{"formula": "reaction CF3C(O)2CHC(CF3)O* → hfac* + O* on Ir(111)", "case": "hfac: hexafluoroacetylacetonate", "xc": "harmonic transition-state theory on rev-vdW-DF2", "remark": "this method missed its lab check on barriers", "log10 of the forward rate constant in s⁻¹ (200 °C)": 6.0, "log10 of the forward rate constant in s⁻¹ (300 °C)": 7.2, "log10 of the forward rate constant in s⁻¹ (400 °C)": 8.1, "log10 of the backward rate constant in s⁻¹ (300 °C, per site at unit coverages)": 5.2}
{"formula": "the reaction Co(iPr-dad)* → Co* + iPr-dad* on Si-terminated CoSi2(111)", "case": "iPr-dad: 1,4-diisopropyl-1,4-diazabutadiene", "xc": "harmonic transition-state theory on rev-vdW-DF2", "remark": "this method missed its lab check on barriers; the saddle has no imaginary mode on a rigid slab; the surface itself rearranges; a much lower path may exist; DFT didn't follow the whole path", "log10 of the forward rate constant in s⁻¹ (200 °C)": -1.6, "log10 of the forward rate constant in s⁻¹ (300 °C)": 0.9, "log10 of the forward rate constant in s⁻¹ (400 °C)": 2.6, "log10 of the backward rate constant in s⁻¹ (300 °C, per site at unit coverages)": 2.0}
{"formula": "reaction MoI* + H* → Mo* + HI* on Mo(321)", "xc": "harmonic transition-state theory on r2SCAN+rVV10//rev-vdW-DF2", "remark": "the same calculation in rev-vdW-DF2 missed its lab check on barriers; no saddle, and the path may rise further", "log10 of the forward rate constant in s⁻¹ (200 °C, per site at unit coverages)": -16.6, "log10 of the forward rate constant in s⁻¹ (300 °C, per site at unit coverages)": -11.3, "log10 of the forward rate constant in s⁻¹ (400 °C, per site at unit coverages)": -7.5}
{"formula": "surface reaction CNH_ads → NH_ads + C_ads at the Al/Rh-terminated (110) surface of RhAl", "xc": "harmonic transition-state theory on rev-vdW-DF2", "remark": "this method missed its lab check on barriers", "log10 of the forward rate constant in s⁻¹ (200 °C)": -8.9, "log10 of the forward rate constant in s⁻¹ (300 °C)": -5.5, "log10 of the forward rate constant in s⁻¹ (400 °C)": -3.1, "log10 of the backward rate constant in s⁻¹ (300 °C, per site at unit coverages)": 2.8}
{"formula": "the reaction Ti(CH3C(CH2)CH3)I3* → TiI3* + CH3C(CH2)CH3* on Al-terminated γ-TiAl(110)", "xc": "harmonic transition-state theory on rev-vdW-DF2", "remark": "this method missed its lab check on barriers; only an estimate, as no saddle converged", "log10 of the forward rate constant in s⁻¹ (200 °C)": 11.3, "log10 of the forward rate constant in s⁻¹ (300 °C)": 11.8, "log10 of the forward rate constant in s⁻¹ (400 °C)": 12.2, "log10 of the backward rate constant in s⁻¹ (300 °C, per site at unit coverages)": 7.2}
{"formula": "N(CH3)3* + O* → CH3N(CH2)CH3* + OH* on Ru(0001)", "xc": "harmonic transition-state theory on optB88-vdW//rev-vdW-DF2", "remark": "the same calculation in rev-vdW-DF2 missed its lab check on barriers", "log10 of the forward rate constant in s⁻¹ (200 °C, per site at unit coverages)": -3.5, "log10 of the forward rate constant in s⁻¹ (300 °C, per site at unit coverages)": -0.7, "log10 of the forward rate constant in s⁻¹ (400 °C, per site at unit coverages)": 1.3, "log10 of the backward rate constant in s⁻¹ (300 °C, per site at unit coverages)": 2.8}
{"formula": "reaction TiCpCl2* + Al(CH3)2Cl2* → Ti(CH3)CpCl2* + Al(CH3)Cl2* on Al-terminated Al3Ti(110)", "xc": "harmonic transition-state theory on optB88-vdW//rev-vdW-DF2", "remark": "the same calculation in rev-vdW-DF2 missed its lab check on barriers; only an estimate, as no saddle converged; further bonds break past the saddle", "log10 of the forward rate constant in s⁻¹ (200 °C, per site at unit coverages)": -8.1, "log10 of the forward rate constant in s⁻¹ (300 °C, per site at unit coverages)": -4.7, "log10 of the forward rate constant in s⁻¹ (400 °C, per site at unit coverages)": -2.2, "log10 of the backward rate constant in s⁻¹ (300 °C, per site at unit coverages)": -0.3}
{"formula": "*MoNF3 + *H → *MoNF2 + *HF over Mo/N-terminated β-phase Mo2N(001)", "xc": "harmonic transition-state theory on RPBE//rev-vdW-DF2", "log10 of the forward rate constant in s⁻¹ (200 °C, per site at unit coverages)": -8.6, "log10 of the forward rate constant in s⁻¹ (300 °C, per site at unit coverages)": -4.7, "log10 of the forward rate constant in s⁻¹ (400 °C, per site at unit coverages)": -1.9, "log10 of the backward rate constant in s⁻¹ (300 °C, per site at unit coverages)": 10.1}
{"formula": "splitting of SiCl2SiCl3* into SiCl3* and SiCl2* on the NiSi2(111) surface with silicon as the outermost layer", "xc": "harmonic transition-state theory on rev-vdW-DF2", "remark": "this method missed its lab check on barriers; further bonds break past the saddle", "log10 of the forward rate constant in s⁻¹ (200 °C)": 6.9, "log10 of the forward rate constant in s⁻¹ (300 °C)": 7.9, "log10 of the forward rate constant in s⁻¹ (400 °C)": 8.6, "log10 of the backward rate constant in s⁻¹ (300 °C, per site at unit coverages)": 5.4}
{"formula": "reaction Al(EtCp)Cl* → Al(EtCp)* + Cl* on Al/Ir-terminated IrAl(110)", "xc": "harmonic transition-state theory on rev-vdW-DF2", "remark": "this method missed its lab check on barriers", "log10 of the forward rate constant in s⁻¹ (200 °C)": -0.6, "log10 of the forward rate constant in s⁻¹ (300 °C)": 1.5, "log10 of the forward rate constant in s⁻¹ (400 °C)": 3.1, "log10 of the backward rate constant in s⁻¹ (300 °C, per site at unit coverages)": 6.1}
{"formula": "the reaction AlH3Cl* → AlH2Cl* + H* on Al/Co-terminated CoAl(110)", "xc": "harmonic transition-state theory on r2SCAN+rVV10//rev-vdW-DF2", "remark": "the same calculation in rev-vdW-DF2 missed its lab check on barriers; the barrier may be too low, as DFT didn't follow the whole path; the slab's lower magnetic state isn't used", "log10 of the forward rate constant in s⁻¹ (200 °C)": 13.0, "log10 of the forward rate constant in s⁻¹ (300 °C)": 13.0, "log10 of the forward rate constant in s⁻¹ (400 °C)": 13.1, "log10 of the backward rate constant in s⁻¹ (300 °C, per site at unit coverages)": 3.2}
{"formula": "reaction SiH2N(CH3)2* → SiHN(CH3)2* + H* on Si-terminated ZrSi2(021) (axes c < a < b)", "xc": "harmonic transition-state theory on r2SCAN+rVV10//rev-vdW-DF2", "remark": "the same calculation in rev-vdW-DF2 missed its lab check on barriers", "log10 of the forward rate constant in s⁻¹ (200 °C)": 8.7, "log10 of the forward rate constant in s⁻¹ (300 °C)": 9.5, "log10 of the forward rate constant in s⁻¹ (400 °C)": 10.0, "log10 of the backward rate constant in s⁻¹ (300 °C, per site at unit coverages)": 5.8}
{"formula": "COH* → OH* + C* on Rh(211)", "xc": "harmonic transition-state theory on r2SCAN+rVV10//rev-vdW-DF2", "remark": "the same calculation in rev-vdW-DF2 missed its lab check on barriers; the slab's lower magnetic state isn't used", "log10 of the forward rate constant in s⁻¹ (200 °C)": 3.3, "log10 of the forward rate constant in s⁻¹ (300 °C)": 4.9, "log10 of the forward rate constant in s⁻¹ (400 °C)": 6.0, "log10 of the backward rate constant in s⁻¹ (300 °C, per site at unit coverages)": -1.3}
{"formula": "dissociation of adsorbed CH2NC into adsorbed CHNC and H on Co(0001)", "xc": "harmonic transition-state theory on rev-vdW-DF2", "remark": "this method missed its lab check on barriers", "log10 of the forward rate constant in s⁻¹ (200 °C)": 9.4, "log10 of the forward rate constant in s⁻¹ (300 °C)": 10.0, "log10 of the forward rate constant in s⁻¹ (400 °C)": 10.4, "log10 of the backward rate constant in s⁻¹ (300 °C, per site at unit coverages)": 9.2}
{"formula": "surface reaction TaBr5_ads + Si_ads → TaBr4_ads + SiBr_ads on Si-terminated TaSi2(10-12)", "xc": "harmonic transition-state theory on RPBE//rev-vdW-DF2", "remark": "the barrier may be far too high, as the path may not begin at the reactant's lowest pose", "log10 of the forward rate constant in s⁻¹ (200 °C, per site at unit coverages)": -1.9, "log10 of the forward rate constant in s⁻¹ (300 °C, per site at unit coverages)": 0.7, "log10 of the forward rate constant in s⁻¹ (400 °C, per site at unit coverages)": 2.5, "log10 of the backward rate constant in s⁻¹ (300 °C, per site at unit coverages)": -7.2}
{"formula": "reaction Ti(N(CH3)2)4* → Ti(N(CH3)2)3* + N(CH3)2* on Si-terminated C54-TiSi2(111) precovered with 17.6 Ti per nm²", "case": "1.82 nm² cell", "xc": "harmonic transition-state theory on rev-vdW-DF2", "remark": "this method missed its lab check on clean surfaces' barriers; the program warned about an electronic state; the barrier may be too high, as the path starts above the reactants' lowest state; may be too fast, as any rise to the separated fragments isn't counted", "log10 of the forward rate constant in s⁻¹ (200 °C)": 8.8, "log10 of the forward rate constant in s⁻¹ (300 °C)": 9.3, "log10 of the forward rate constant in s⁻¹ (400 °C)": 9.7}